DFT results

| Compound | Symmetry | System | Functional | Remark | Result |
|---|---|---|---|---|---|
| CdIn$_4$P$_4$S(11$\bar{2}$0) surface | R3m | outermost layer CdIn$_4$P$_4$S, subsurface CdIn$_4$P$_4$S, from the bulk band edges | r2SCAN+rVV10 | - | E$_{vac}$ − E$_{CBM}$ 4.46 eV |
| monoclinic ZrO2 | P21/c | Y on Zr's site next to Y on Zr's site | HSE06 | the host may rearrange around Y_Zr–Y_Zr(+1) | net magnetic moment of the defect with charge +1 1 Bohr magnetons |
| ordered MgSe$_{0.75}$S$_{0.25}$ | Pmn2$_1$ | Mg$_\text{i}$, under the most favorable growth conditions for the defect | r2SCAN+rVV10 with HSE06 band edges | further charges may be stable | formation energy (E$_F$ = E$_g$/2) 0.20 eV |
| Ba$_2$BiSb$_2$(101) surface | Immm | outermost layer Bi, subsurface Ba and, on the other side, outermost layer Ba, subsurface 2 Sb | r2SCAN+rVV10 | - | mean E$_{surf}$ 0.55 J/m²; mean tensile surface stress τ (in-plane average) 0.3 N/m |
| alpha-bismuth(III) arsenate | - | V$_\text{O}$, site multiplicity 4, Wyckoff letter e, coordinates 0.36 0.6 0.03 | HSE06 | - | charge-state transition level (0/2+) referenced to the VBM 2.32 eV; charge-state transition level (0/2+) under the CBM 2.50 eV; charge-state transition level (2-/0) referenced to the VBM 3.44 eV; charge-state transition level (2-/0) under the CBM 1.38 eV |
| Cu$_2$La(10$\bar{1}$1) surface | P6/mmm | outermost layer Cu, subsurface La | r²SCAN | - | E$_{surf}$ 0.98 J/m² |
| PdSi$_2$(110) surface | Cmce | outermost layer Si, subsurface Pd | r²SCAN | - | isotropic surface stress f (tensile positive) 2.9 N/m |
| Mo$_5$O$_{14}$ | P$\bar{1}$ | - | r2SCAN+U | - | closest Mo–O contact distance 1.74 Å |
| BaSn$_3$(0001) surface | P6$_3$/mmc | outermost layer BaSn$_3$, subsurface BaSn$_3$ | r²SCAN | - | vacuum work function 3.51 eV |
| TlHCO2 | Pnna | S on O's site | DD-RSH-CAM | - | charge-state transition level (0/+) referenced to the VBM 1.52 eV; donor ionization energy (0/+) 4.30 eV |
| Gd$_2$O$_4$Zn | C2/m | neutral V$_\text{Zn}$, zinc chemical potential at its upper limit | r²SCAN | - | formation energy E$_f$ 5.37 eV |
| zinc-blende InP | F-43m | Mg on In's site next to Mg on In's site | HSE06 | shallow levels aren't counted | minimum stable charge -2 e |
| CuNbO$_3$(001) surface | C2/m | outermost layer half a plane of Cu, subsurface O | r²SCAN | - | E$_{surf}$ 0.73 J/m² |
| Ag3VSe3S | R3m | Se vacancy, in the growth that favours it most | r2SCAN+rVV10 with HSE06 band edges | further charges may be stable | defect formation energy at the valence band maximum (q = 0) 1.51 eV |
| PdSiTi(001) surface | Pnma | outermost layer Ti, subsurface Si | r²SCAN | - | E$_{surf}$ 2.38 J/m² |
| CdNaO$_4$V(110) surface | Cmcm | outermost layer half a plane of Cd, subsurface O, from the bulk band edges | r²SCAN | - | E$_{vac}$ − E$_{CBM}$ 2.91 eV |